Calculated properties

## Hf1 S2 Te2 V1 (P2/m, monoclinic), As replacing Te, 1 in 8
rVV10 results
average DOS within approximately ±0.4 eV of the Fermi level: 0.606 states/eV per atom
spin polarization near E_F: 53.04 %
total magnetization of the cell: 4.365 μ_B
largest on-site spin moment: 1.288 μ_B

## Ca2 Ge2 Ni1 Ru1 (P-4m2, tetragonal)
vdW-DF2 results
average DOS within approximately ±0.4 eV of the Fermi level: 0.654 states/eV per atom

## Ag11 Bi4 Mg1 Se16 (I-4m2, tetragonal)
LDA results
average DOS within approximately ±0.4 eV of the Fermi level: 0.557 states/eV per atom

## O1 Si10 Sr10 (C2/m, monoclinic), neutral Si vacancy defect (6-fold site), 42-atom cell
vdW-DF3-opt2 results
average DOS within approximately ±0.4 eV of the Fermi level: 0.343 states/eV per atom

## Li2 Pd1 Sb1 (F-43m, cubic), neutral Li on the Sb site, 32-atom cell
r2SCAN+D3(BJ) results
average DOS within approximately ±0.4 eV of the Fermi level: 0.294 states/eV per atom

## Ir1 Si1 Ta1 (Pnma, orthorhombic), neutral Si vacancy defect, 24-atom cell
PBEsol results
average DOS within approximately ±0.4 eV of the Fermi level: 0.503 states/eV per atom

## Ta5 W1 (Cmmm, orthorhombic), neutral W vacancy defect, 24-atom cell
r2SCAN results
average DOS within approximately ±0.4 eV of the Fermi level: 1.089 states/eV per atom

## Ca2Ag4ZnAl3 (P-4m2), neutral Ag vacancy (site 3 of 3), 30-atom cell
LDA results
average DOS within approximately ±0.4 eV of the Fermi level: 0.488 states/eV per atom

## ordered PtS0.25SeTe0.75 (Pm, monoclinic)
HSE06 results
average DOS within approximately ±0.4 eV of the Fermi level: 0.208 states/eV per atom

## Hf2 Mo1 N6 Zr3 (P31m, trigonal), neutral Hf vacancy defect, 36-atom cell
WC results
average DOS within approximately ±0.4 eV of the Fermi level: 0.395 states/eV per atom

## Fe1 O3 Zn1 (R-3, rhombohedral)
r2SCAN results
average DOS within approximately ±0.4 eV of the Fermi level: 0.327 states/eV per atom
spin polarization near E_F: 95.46 %
largest on-site spin moment: 3.376 μ_B

## V2Ru3 (I4/mmm), Ti substituting for V, 1 in 10
HSE06 results
average DOS within approximately ±0.4 eV of the Fermi level: 0.446 states/eV per atom

## Cr1 Zn6 (I4/mmm, tetragonal), Au replacing Zn (site 1 of 2), 1 in 24
HSE06 results
average DOS within approximately ±0.4 eV of the Fermi level: 0.298 states/eV per atom
spin polarization near E_F: -0.40 %
total magnetization of the cell: 0.343 μ_B
largest on-site spin moment: 3.706 μ_B

## MgRuRhSi (F-43m), Ga substituting for Si, 1 in 8
PBEsol results
average DOS within approximately ±0.4 eV of the Fermi level: 0.454 states/eV per atom

## Nb3 Ru1 (Pm-3n, cubic), Ta replacing Nb, 1 in 24
TM results
average DOS within approximately ±0.4 eV of the Fermi level: 0.745 states/eV per atom

## D024 TiPd3, As replacing Pd (site 2 of 2), 1 in 36
PBEsol results
remark: doubtful: the average over energy may be far from the value at the Fermi level itself, and can even change the other way
average DOS within approximately ±0.4 eV of the Fermi level: 0.684 states/eV per atom

## Al1 As1 In3 N3 (P3m1, trigonal), neutral As on the In site (site 2 of 3), 32-atom cell
HSEsol results
average DOS within approximately ±0.4 eV of the Fermi level: 0.056 states/eV per atom

## AgCu3V4O12 (Im-3), neutral V-on-Cu antisite, 40-atom cell
PBEsol results
average DOS within approximately ±0.4 eV of the Fermi level: 0.384 states/eV per atom
spin polarization near E_F: 42.44 %
total magnetization of the cell: 3.978 μ_B
largest on-site spin moment: 0.676 μ_B

## ordered BaCu2As0.5Sb1.5 (C222, orthorhombic), P replacing Sb (4-fold site), 1 in 9
OFR2 results
average DOS within approximately ±0.4 eV of the Fermi level: 0.365 states/eV per atom

## Pt3 Si4 Zr2 (P2_1/c, monoclinic), neutral Si on the Pt site (7-fold site), 36-atom cell
HSE06 results
average DOS within approximately ±0.4 eV of the Fermi level: 0.258 states/eV per atom

## tantalum diboride (P-3m1, trigonal), Ba replacing Ta, 1 in 18
HSE06 results
average DOS within approximately ±0.4 eV of the Fermi level: 0.257 states/eV per atom

## Hf1 Pd1 Si1 (P2_1/m, monoclinic), Ga replacing Si (next to 4 Hf and 5 Pd), 1 in 12
r2SCAN results
average DOS within approximately ±0.4 eV of the Fermi level: 0.278 states/eV per atom

## L12 TaRh3, Sr replacing Ta, 1 in 8
PBEsol results
average DOS within approximately ±0.4 eV of the Fermi level: 0.684 states/eV per atom

## PdTe2 (Pnma), neutral Te vacancy (site 2 of 2), 24-atom cell
PBEsol results
average DOS within approximately ±0.4 eV of the Fermi level: 0.488 states/eV per atom